Calculated properties

When scandium pyrogermanate (C2/m) (pressure: 9 GPa) is calculated with vdW-DF3-opt2, the computed band gap Eg is 4.62 eV.

When CsSrH3 (Pm-3m) (uniaxial strain ε = +1% along [001]) is calculated with r²SCAN, the computed band gap Eg is 3.27 eV.

When BiAs2Te3 (P-3m1) ([1-100]–[0001] shear strain: +3.6%) is calculated with sX-LDA, the computed band gap Eg is 0.00 eV.

We ran HSE06@PBE on Rb4MoS4 (P-43m) ([110]–[001] shear strain: +3.6%) and found that its computed band gap Eg is 1.43 eV.

When CaIr2In2 (I4/mmm) (uniaxial ε_[001] = +3%, ε⊥ = 0) is calculated with r²SCAN, the computed band gap Eg is 0.00 eV.

When Ca2ScPt7P3 (I-4m2) is calculated with HSE, the computed band gap Eg is 0.00 eV.

When C7H8P2O2 (P-1) is calculated with HSE06+D3(BJ), the computed band gap Eg is 1.80 eV.

When NaCaLuH6 (P-6) ((11-20) biaxial strain, ε = +1.6%) is calculated with r²SCAN, the computed band gap Eg is 3.53 eV.